vdW-DF2 gives TaCl2Br2 in Cm, monoclinic (under 3 GPa pressure) a cell volume per atom of 25.8 Å³/atom. GGA-PBEsol gives LuGa2AlO6 in R3, rhombohedral an effective mass of electrons of 0.31 m_0. PBE0@PBE gives high quartz (SiO2) a calculated band gap of 8.14 eV. As measured, SiO2 (amorphous, fused silica) has a band gap of 8.7 eV. GGA-PBEsol predicts that a freestanding sheet of Ta3SnS8 (same cell size and shape as Ti3SnS8) (remark: doubtful) has an electronic density of states near the Fermi level (within about 0.2 eV) of 0.503 states/eV per atom. GGA-PBEsol gives a freestanding sheet of TiPBr (uniaxial strain εyy = +1.5%, y in-plane and ⊥ shortest lattice vector) a calculated band gap of 0.00 eV. PW91 predicts that TaW2MoN4 in P3m1 (+1.2% biaxial strain in the (0001) plane) has an electronic density of states near the Fermi level (within about 0.2 eV) of 0.706 states/eV per atom. GGA-PBEsol predicts that Ca6AuSiN2 in Fm-3m, cubic has an electronic density of states near the Fermi level (within about 0.2 eV) of 0.582 states/eV per atom, a GH of 40.56 GPa, a Young's modulus (Voigt–Reuss–Hill average) of 99.49 GPa, a C11 of 116.2 GPa, a C12 of 32.89 GPa and a C44 of 39.85 GPa. GGA-PBE predicts that Pt2ZrGeN4 in Cm, monoclinic has an electronic density of states near the Fermi level (within about 0.2 eV) of 0.470 states/eV per atom.